{"compound": "monoclinic MgV2Cl6", "space_group": "C2/m, monoclinic", "system": "neutral Va_V, 27-atom cell, from the pure elements", "method": "r²SCAN", "remark": "not the ground state; doubtful: it includes the strain energy of another functional's geometry", "formation energy [eV]": 2.26}
{"compound": "Cd2Zn2Se3Te", "space_group": "Pm", "system": "neutral Li interstitial, 32-atom cell, from the pure elements", "method": "optB88-vdW", "remark": "doubtful: it includes the strain energy of another functional's geometry", "formation energy [eV]": -0.01}
{"compound": "tetragonal In4Ga3AlSe8", "space_group": "P-42m, tetragonal", "system": "neutral v_In, 32-atom cell, from the pure elements", "method": "MS-PBEl", "remark": "doubtful: it includes the strain energy of another functional's geometry", "formation energy [eV]": 0.87}
{"compound": "hexagonal Zr2TiNbN4", "space_group": "P-6m2, hexagonal", "system": "neutral Zr_Nb, 72-atom cell, from the pure elements", "method": "HSE06", "remark": "doubtful: it includes the strain energy of another functional's geometry", "formation energy [eV]": -1.24}
{"compound": "tetragonal YPtZnAl2", "space_group": "I4mm, tetragonal", "system": "neutral H_i, 25-atom cell, from the pure elements", "method": "r²SCAN", "formation energy [eV]": 0.26}
{"compound": "triclinic Ga7P3As2Sb2", "space_group": "P1, triclinic", "system": "neutral v_Ga (site 1 of 7), 28-atom cell, from the pure elements", "method": "MS-PBEl", "remark": "doubtful: it includes the strain energy of another functional's geometry", "formation energy [eV]": 2.26}
{"compound": "hexagonal Hf4ZnInC2", "space_group": "P-6m2, hexagonal", "system": "neutral Zn_Hf (site 1 of 2), 32-atom cell, from the pure elements", "method": "HSE06", "remark": "doubtful: it includes the strain energy of another functional's geometry", "formation energy [eV]": 3.44}
{"compound": "rhombohedral InAl2P3", "space_group": "R3, rhombohedral", "system": "neutral v_P (site 3 of 4), 48-atom cell, from the pure elements", "method": "r2SCAN+D3(BJ)-ATM", "formation energy [eV]": 4.26}
{"compound": "rhombohedral SnGeIn4Se8", "space_group": "R3m, rhombohedral", "system": "neutral In_Se (next to 1 Ge and 3 In), 28-atom cell, from the pure elements", "method": "PET-OMat-S (machine-learned potential)", "formation energy [eV]": 1.13}
{"compound": "trigonal TaMo3CN3", "space_group": "P3m1, trigonal", "system": "neutral v_N (site 1 of 3), 32-atom cell, from the pure elements", "method": "r²SCAN", "formation energy [eV]": 1.73}
{"compound": "trigonal Zr6RuTe2", "space_group": "P31m, trigonal", "system": "neutral Te_i, 27-atom cell, from the pure elements", "method": "HSE06", "remark": "doubtful: it includes the strain energy of another functional's geometry", "formation energy [eV]": 2.26}
{"compound": "monoclinic InAlAsSb", "space_group": "Cm, monoclinic", "system": "neutral v_In (next to 4 As), 32-atom cell, from the pure elements", "method": "r²SCAN", "remark": "doubtful", "formation energy [eV]": 3.75}
{"compound": "orthorhombic BaCu2Si", "space_group": "Pmmn, orthorhombic", "system": "neutral Si_i, 32-atom cell, from the pure elements", "method": "r2SCAN+D3(BJ)+SOC", "remark": "doubtful: it includes the strain energy of another functional's geometry", "formation energy [eV]": 0.97}
{"compound": "V2WSi6", "space_group": "C222", "system": "neutral W vacancy, 36-atom cell, from the pure elements", "method": "LDA", "remark": "doubtful: it includes the strain energy of another functional's geometry", "formation energy [eV]": 2.98}
{"compound": "hexagonal In3P2As", "space_group": "P6_3mc, hexagonal", "system": "neutral As_In (next to 3 As and 1 P), 36-atom cell, from the pure elements", "method": "HSE06", "remark": "doubtful: it includes the strain energy of another functional's geometry", "formation energy [eV]": 2.13}
{"compound": "orthorhombic YbCu4Al8", "space_group": "Immm, orthorhombic", "system": "neutral v_Al (14-fold site), 26-atom cell, from the pure elements", "method": "GGA-PBEsol", "remark": "doubtful: it relaxed to a cell whose proportions differ from the given one's by over 8%", "formation energy [eV]": 1.21}